Q: What does r2SCAN give for SrCs2S2O8 (R-3m) (remark: doubtful)?
A: The reciprocal of the direction-averaged inverse hole effective mass is 7.972 m₀.

Task: estimate the LDA result for Cs3H2F (Immm).
Answer: reciprocal of the direction-averaged inverse hole effective mass 1.043 m₀

Q: What does r2SCAN give for SrZnO2 (R-3m)?
A: The reciprocal of the direction-averaged inverse hole effective mass is 1.381 m₀.

Q: What does PBEsol give for Hg2CdS2Se (C2)?
A: The reciprocal of the direction-averaged inverse hole effective mass is 0.680 m₀, the Hill-averaged shear modulus GH is 14.93 GPa, the Young's modulus (Voigt–Reuss–Hill average) is 38.36 GPa, the Hill-averaged Poisson ratio is 0.284 and the longitudinal sound speed in the polycrystalline material is 2.536 km/s.

Q: What does vdW-DF give for Sn2Lu2O7 (C2/m)?
A: The reciprocal of the direction-averaged inverse hole effective mass is 2.286 m₀.

Q: What does PBEsol give for InPO4 (I-4) (remark: doubtful)?
A: The reciprocal of the direction-averaged inverse hole effective mass is 4.337 m₀.

Q: What does r2SCAN give for SnMg4Ge3N8 (P1)?
A: The reciprocal of the direction-averaged inverse hole effective mass is 0.621 m₀, the highest zone-center phonon frequency of the computed cell is 765.9 cm⁻¹ and the MgGeN2–MgSnN2 mixing energy (Pna21 endmembers as reference) is 11.08 meV atom⁻¹.

Task: estimate the LDA result for Ga2Al4P3As3 (P-4m2).
Answer: reciprocal of the direction-averaged inverse hole effective mass 0.257 m₀

Task: estimate the OFR2 result for Y2Au2S3O (Pm).
Answer: reciprocal of the direction-averaged inverse hole effective mass 0.863 m₀

Task: estimate the r2SCAN result for In2SrBa2As2P2 (Cm).
Answer: reciprocal of the direction-averaged inverse hole effective mass 0.689 m₀, highest zone-center phonon frequency of the computed cell 298.4 cm⁻¹ and Ba2SrIn2As4–Ba2SrIn2P4 mixing energy (C2/m endmembers as reference) 3.450 meV atom⁻¹

Q: What does PBEsol give for Ge3Si11 (I-4m2)?
A: The reciprocal of the direction-averaged inverse hole effective mass is 0.196 m₀, the Hill-averaged shear modulus GH is 59.58 GPa, the Young's modulus (Voigt–Reuss–Hill average) is 145.9 GPa, the single-crystal elastic constant C11 is 176.0 GPa and the single-crystal elastic constant C12 is 31.60 GPa.

Q: What does r2SCAN give for Sr2Li2HfSe5 (C2/m)?
A: The reciprocal of the direction-averaged inverse hole effective mass is 0.498 m₀, the Hill-averaged shear modulus GH is 25.33 GPa, the Young's modulus (Voigt–Reuss–Hill average) is 63.48 GPa, the Hill-averaged Poisson ratio is 0.253 and the longitudinal sound speed in the polycrystalline material is 3.851 km/s.

Task: estimate the MVS result for Y2S2BrI (Pmm2) (remark: doubtful).
Answer: reciprocal of the direction-averaged inverse hole effective mass 0.658 m₀

Q: What does HSE06 give for HfK2F4BrCl (Cm) (remark: doubtful)?
A: The reciprocal of the direction-averaged inverse hole effective mass is 8.444 m₀.

Task: estimate the PBEsol result for BaPdTe2O6 (C2/c).
Answer: reciprocal of the direction-averaged inverse hole effective mass 1.598 m₀, Hill-averaged shear modulus GH 12.61 GPa, Young's modulus (Voigt–Reuss–Hill average) 34.33 GPa, Hill-averaged Poisson ratio 0.361 and longitudinal sound speed in the polycrystalline material 3.236 km/s

Task: estimate the r2SCAN+D3(BJ) result for Y2Ga2AlSb5 (R3m).
Answer: reciprocal of the direction-averaged inverse hole effective mass 0.243 m₀

Q: What does rev-vdW-DF2 give for RhRbTe2 (R3m) (remark: doubtful)?
A: The reciprocal of the direction-averaged inverse hole effective mass is 0.740 m₀.

Task: estimate the r2SCAN+SOC result for TlKTeSe4 (Cm) (remark: doubtful).
Answer: reciprocal of the direction-averaged inverse hole effective mass 0.742 m₀

Q: What does TM give for Cs2Ba2AsSb (P4mm) (remark: doubtful)?
A: The reciprocal of the direction-averaged inverse hole effective mass is 0.932 m₀.

Task: estimate the rev-vdW-DF2 result for Sc3Cu3SeS5 (P31m).
Answer: reciprocal of the direction-averaged inverse hole effective mass 0.493 m₀

Task: estimate the LDA result for Ba3O2Se (P-3m1).
Answer: reciprocal of the direction-averaged inverse hole effective mass 0.752 m₀

Task: estimate the optB86b-vdW result for PbAuCl3 (Pm) (remark: doubtful).
Answer: reciprocal of the direction-averaged inverse hole effective mass 2.776 m₀

Task: estimate the TASK result for BiSb3P4O4 (P1).
Answer: reciprocal of the direction-averaged inverse hole effective mass 0.339 m₀

Task: estimate the optB88-vdW result for PoAlGaS4 (I-4).
Answer: reciprocal of the direction-averaged inverse hole effective mass 0.774 m₀, Hill-averaged shear modulus GH 22.34 GPa, Young's modulus (Voigt–Reuss–Hill average) 53.13 GPa, highest zone-center phonon frequency of the computed cell 449.9 cm⁻¹, PoAl2S4–PoGa2S4 mixing energy (I4/m endmembers as reference) 2.058 meV atom⁻¹ and Hill-averaged Poisson ratio 0.189